DFT results

Ga4N3Cl3, two-dimensional crystal, +2% uniaxial strain along a shortest lattice vector by LDA (remark: doubtful) -> IP 6.8 eV
CdTeMoO6, two-dimensional crystal, +3% uniaxial strain in its plane, at right angles to a shortest lattice vector, other dimensions held by r2SCAN -> IP 8.4 eV
CdO, sheet, on the lattice of SnO by PBEsol -> IP 5.4 eV
NiSnBr4, two-dimensional crystal by vdW-DF-cx -> IP 5.9 eV
Al4TeSeS2, two-dimensional crystal by PBEsol (remark: doubtful) -> IP 5.3 eV
SrBi2O4, sheet, +1.5% biaxial strain in its plane by PBE+D3 -> IP 4.7 eV
Ge2PBr, two-dimensional crystal, +2.4% uniaxial strain along a shortest lattice vector, other dimensions held by SCAN -> IP 5.7 eV
ordered WS1.5Se0.5, two-dimensional crystal, +4% biaxial strain in its plane by PBE0@PBE (remark: doubtful) -> IP 6.1 eV
GaS, sheet by PBE+D3(BJ) -> IP 6.4 eV
ordered W0.5Mo0.5S2, two-dimensional crystal, +0.5% biaxial strain in its plane by HSE06 -> IP 6.3 eV
In2Sc2SeTe5, two-dimensional crystal by PW91 (remark: doubtful) -> IP 5.5 eV
InSbSeTe2, two-dimensional crystal, +1% biaxial strain in its plane by PBE (remark: doubtful) -> IP 5.4 eV